tetragonal AlAsO₄ (space group #82), temperature: 300 / self-consistent phonons (a learned potential corrected by r2SCAN, on DFT's structure as the potential relaxed it when warm) / lowest static frequency in the superlattice at 300 K by SCPH in a potential corrected to r2SCAN 42 cm⁻¹ / static frequency of the softest mode that doubles the cell at 300 K by SCPH in a potential corrected to r2SCAN 42 cm⁻¹ / static frequency of the lowest optical mode at Γ at 300 K by SCPH in a potential corrected to r2SCAN 142 cm⁻¹ / static frequency of the lowest optical mode at Γ, if it's polar, at 300 K by SCPH in a potential corrected to r2SCAN 142 cm⁻¹ / anharmonicity σ, with zero-point motion, at 300 K by SCPH in a potential corrected to r2SCAN 0.22 / vibrational free energy at 300 K by SCPH in a potential corrected to r2SCAN 61.3 meV per atom
rhombohedral BaSr₂P₂O₈ (space group #166), temperature: 300 / self-consistent phonons (a learned potential corrected by r2SCAN, on DFT's structure as the potential relaxed it when warm) / lowest static frequency in the superlattice at 300 K by SCPH in a potential corrected to r2SCAN 61 cm⁻¹ / static frequency of the softest mode that doubles the cell at 300 K by SCPH in a potential corrected to r2SCAN 61 cm⁻¹ / static frequency of the lowest optical mode at Γ at 300 K by SCPH in a potential corrected to r2SCAN 83 cm⁻¹ / anharmonicity σ, with zero-point motion, at 300 K by SCPH in a potential corrected to r2SCAN 0.20 / volume at 300 K by SCPH in a potential corrected to r2SCAN 13.59 Å³ per atom / vibrational free energy at 300 K by SCPH in a potential corrected to r2SCAN 47.5 meV per atom